{"formula": "CuAl₃(0 1 0) slab", "sg": "C2/m, No. 12", "case": "8.3 Å thick film", "xc": "PBE", "remark": "doubtful", "DOS near EF (about ±0.2 eV) [states/eV per atom]": 0.349}
{"formula": "LaOs₂Si₂", "sg": "I4/mmm, No. 139", "xc": "r²SCAN+rVV10", "DOS near EF (about ±0.2 eV) [states/eV per atom]": 0.450}
{"formula": "1T-PtSe2", "sg": "P-3m1", "xc": "PBE", "DOS near EF (about ±0.2 eV) [states/eV per atom]": 0.236, "⟨vF⟩ [10⁵ m/s]": 4.684}
{"formula": "Ta₄VC₅(0 1 0) slab", "sg": "Immm, No. 71", "case": "4.4 Å thick film", "xc": "PBE", "DOS near EF (about ±0.2 eV) [states/eV per atom]": 0.389}
{"formula": "AuIn4", "sg": "Ccce", "case": "(110) surface, 11.3 Å film", "xc": "r²SCAN", "remark": "doubtful", "DOS near EF (about ±0.2 eV) [states/eV per atom]": 0.354}
{"formula": "Ti2InC", "sg": "P63/mmc", "xc": "r²SCAN", "DOS near EF (about ±0.2 eV) [states/eV per atom]": 0.285}
{"formula": "CoPt", "case": "(110) film, ~11 Å thick, outermost Pt replaced by Si", "xc": "WC", "DOS near EF (about ±0.2 eV) [states/eV per atom]": 1.215, "highest spin magnetic moment among all atomic sites [μ_B]": 1.735}
{"formula": "TaNbN(112̄0) slab", "sg": "P3m1, No. 156", "case": "7.8 Å thick film", "xc": "PBEsol", "DOS near EF (about ±0.2 eV) [states/eV per atom]": 0.624}
{"formula": "Pd₂Ni₃", "sg": "C2/m, No. 12", "xc": "PBEsol", "DOS near EF (about ±0.2 eV) [states/eV per atom]": 1.686, "electron spin polarization in an energy window around EF [%]": -81.38, "highest spin magnetic moment among all atomic sites [μ_B]": 0.771}
{"formula": "rutile CrO₂(1 0 0) slab", "case": "4.4 Å thick film", "xc": "PBE", "DOS near EF (about ±0.2 eV) [states/eV per atom]": 0.320, "electron spin polarization in an energy window around EF [%]": 100, "highest spin magnetic moment among all atomic sites [μ_B]": 2.048}
{"formula": "Al(0 0 1) slab", "case": "8.1 Å thick film", "xc": "r²SCAN", "DOS near EF (about ±0.2 eV) [states/eV per atom]": 0.429}
{"formula": "HfTiCu₂Ge₂(1 0 0) slab", "sg": "I4mm, No. 107", "case": "3.7 Å thick film", "xc": "RPBE", "DOS near EF (about ±0.2 eV) [states/eV per atom]": 0.883}
{"formula": "Hf₄CN(0 1 0) slab", "sg": "Cmmm, No. 65", "case": "11.4 Å thick film", "xc": "r²SCAN+rVV10", "DOS near EF (about ±0.2 eV) [states/eV per atom]": 0.669}
{"formula": "SrCo2Ge2", "sg": "I4/mmm", "case": "(101) surface, 3.7 Å film", "xc": "PBEsol", "DOS near EF (about ±0.2 eV) [states/eV per atom]": 1.066}
{"formula": "Hf₂CN(112̄0) slab", "sg": "R3̄m, No. 166", "case": "8.0 Å thick film", "xc": "PBE", "DOS near EF (about ±0.2 eV) [states/eV per atom]": 0.256}
{"formula": "B2 NiAl", "sg": "Pm-3m", "xc": "PBEsol", "DOS near EF (about ±0.2 eV) [states/eV per atom]": 0.422, "⟨vF⟩ [10⁵ m/s]": 6.964}
{"formula": "SrSnP", "sg": "P4/nmm, No. 129", "xc": "LDA", "DOS near EF (about ±0.2 eV) [states/eV per atom]": 0.265}
{"formula": "LiBi", "sg": "P4/mmm", "case": "(110) surface, 11.8 Å film", "xc": "r²SCAN+D3(BJ)", "DOS near EF (about ±0.2 eV) [states/eV per atom]": 0.358}
{"formula": "RuCuAl4", "sg": "R-3m", "case": "(11-20) surface, 8.2 Å film", "xc": "r²SCAN", "DOS near EF (about ±0.2 eV) [states/eV per atom]": 0.442}
{"formula": "WMoN", "sg": "Imma", "case": "(110) surface, 4.5 Å film", "xc": "PBEsol", "DOS near EF (about ±0.2 eV) [states/eV per atom]": 0.938}
{"formula": "W3Ge2Si4", "sg": "Fmm2", "case": "(100) surface, 9.2 Å film", "xc": "PBEsol", "DOS near EF (about ±0.2 eV) [states/eV per atom]": 0.577}
{"formula": "bcc Ta(1 1 0) slab", "case": "13.9 Å thick film", "xc": "PBEsol", "DOS near EF (about ±0.2 eV) [states/eV per atom]": 1.238}
{"formula": "Cu(1 1 1) slab", "case": "8.4 Å thick film", "xc": "PBE", "DOS near EF (about ±0.2 eV) [states/eV per atom]": 0.342}
{"formula": "tetragonal WSi₂(1 1 0) slab", "sg": "I4/mmm, No. 139", "case": "4.5 Å thick film", "xc": "optB88-vdW", "DOS near EF (about ±0.2 eV) [states/eV per atom]": 0.706}
{"formula": "ordered NiGe₀.₅Si₀.₅(1 0 0) slab", "sg": "Pmn2₁, No. 31", "case": "6.8 Å thick film", "xc": "AM05", "DOS near EF (about ±0.2 eV) [states/eV per atom]": 0.446}
{"formula": "Ta₂C", "case": "(10-10) film, ~8 Å thick, outermost Ta replaced by Nb", "xc": "r²SCAN", "DOS near EF (about ±0.2 eV) [states/eV per atom]": 0.649}
{"formula": "Hf3TiNb2N6", "sg": "C2/m", "case": "(100) surface, 13.4 Å film", "xc": "r²SCAN", "DOS near EF (about ±0.2 eV) [states/eV per atom]": 0.332}
{"formula": "CoPt₂Ni", "sg": "Pmmm, No. 47", "xc": "PW91", "DOS near EF (about ±0.2 eV) [states/eV per atom]": 1.116, "⟨vF⟩ [10⁵ m/s]": 3.265, "electron spin polarization in an energy window around EF [%]": -55.57, "highest spin magnetic moment among all atomic sites [μ_B]": 1.929}
{"formula": "AgFeAs", "sg": "P4/nmm", "case": "(001) surface, 6.0 Å film", "xc": "PBE", "remark": "doubtful", "DOS near EF (about ±0.2 eV) [states/eV per atom]": 0.541}
{"formula": "Fe", "case": "(111) film, ~10 Å thick, outermost Fe replaced by Ru", "xc": "PBE", "DOS near EF (about ±0.2 eV) [states/eV per atom]": 1.105, "electron spin polarization in an energy window around EF [%]": 16.65, "highest spin magnetic moment among all atomic sites [μ_B]": 1.770}
{"formula": "Pt2Ni3Cu", "case": "(001) film, about 12 Å thick ({101} on the underlying tetragonal axes), with Co for the outermost Ni", "xc": "PBE", "DOS near EF (about ±0.2 eV) [states/eV per atom]": 1.230, "electron spin polarization in an energy window around EF [%]": -52.98, "highest spin magnetic moment among all atomic sites [μ_B]": 1.780}
{"formula": "Ir2GaPb", "sg": "P-6m2", "case": "(11-20) surface, 3.9 Å film", "xc": "optB88-vdW", "DOS near EF (about ±0.2 eV) [states/eV per atom]": 0.852}